{"compound": "single Mo adatom on the W(110) surface whose outermost layer is one-quarter Ta", "method": "GGA-PBEsol", "remark": "the same calculation in r2SCAN+rVV10 missed its lab check on metal adatoms; the added element's arrangement is assumed", "adsorption energy referenced to the isolated gas-phase atom (negative if bound) [eV]": -6.273}
{"compound": "individual Ta atom on the (111) surface of Cu", "method": "GGA-PBEsol", "remark": "the same calculation in r2SCAN+rVV10 missed its lab check on metal adatoms", "adsorption energy referenced to the isolated gas-phase atom (negative if bound) [eV]": -4.580}
{"compound": "single Cu adatom on the Ru(0001) surface whose outermost layer is one-quarter Pt", "method": "GGA-PBEsol", "remark": "the same calculation in r2SCAN+rVV10 missed its lab check on metal adatoms; the added element's arrangement is assumed", "adsorption energy referenced to the isolated gas-phase atom (negative if bound) [eV]": -3.527}
{"compound": "a single Mo adatom on Mo(110) with Cu in a quarter of its top layer", "method": "RPBE", "remark": "the same calculation in r2SCAN+rVV10 missed its lab check on metal adatoms; the added element's arrangement is assumed", "adsorption energy referenced to the isolated gas-phase atom (negative if bound) [eV]": -4.583}